a collision-limit estimate on ωB97M-V//PBE0-D3(BJ) predicts that the gas-phase reaction BCl2(NC4H8) → BCl2 + NC4H8 (NC4H8: pyrrolidino) (remark: not checked against measurements) has an upper limit of log10 k∞ (k∞ in s⁻¹) at 200 °C of -38.7, an upper limit of log10 k∞ (k∞ in s⁻¹) at 300 °C of -28.5 and an upper limit of log10 k∞ (k∞ in s⁻¹) at 400 °C of -21.3.

a collision-limit estimate on ωB97M-V//PBE0-D3(BJ) predicts that the gas-phase reaction Mo(NEt2)5 → Mo(NEt2)4 + NEt2 (remark: not checked against measurements; at the collision or kT/h limit) has an upper limit of log10 k∞ (k∞ in s⁻¹) at 200 °C of 13.0, an upper limit of log10 k∞ (k∞ in s⁻¹) at 300 °C of 13.1 and an upper limit of log10 k∞ (k∞ in s⁻¹) at 400 °C of 13.1.